Calculated properties

r²SCAN+SOC gives AlMg6Sn (Amm2, orthorhombic) a volume of 21.7 Å³ per atom. r²SCAN+rVV10 gives chalcopyrite MgSiAs2 (I-42d) a volume of 23.2 Å³ per atom. DFT (r2SCAN) predicts that AlIn4P3Sb2 (Imm2, orthorhombic) (at 4 gigapascals) has a volume of 26.5 Å³ per atom. hybrid DFT (HSE06) predicts that LiLuS2 (I41/amd) has a volume of 19.7 Å³ per atom. DFT (r2SCAN) predicts that BiIn4 (P-3m1, trigonal) (+1.6% [1-100] uniaxial strain) has a volume of 27.9 Å³ per atom. HSE12s gives C2Hf3N2Ti (P4mm, tetragonal) a volume of 11.5 Å³ per atom. r²SCAN+D3(BJ) predicts that MoSe3TeW (P3m1, trigonal) has a volume of 21.6 Å³ per atom. DFT (r2SCAN) predicts that iron(III) tantalate (I-4m2, tetragonal) (biaxial ε_∥ = -1.2%, (001) plane) has a volume of 12.2 Å³ per atom. BEEF-vdW predicts that BiH4MoSr4 (Cmmm, orthorhombic) has a volume of 24.2 Å³ per atom. rigid-ion Morse (force field) gives GeO6TiZn2 (R3, rhombohedral) a volume of 9.8 Å³ per atom. SevenNet-0 (machine-learned potential) gives Bi2LuNaO6 (R3, rhombohedral) a volume of 15.1 Å³ per atom. DFT (LDA) gives AlGaN2 (P-4m2, tetragonal) (biaxial ε_∥ = +1.6%, (001) plane) a volume of 10.8 Å³ per atom.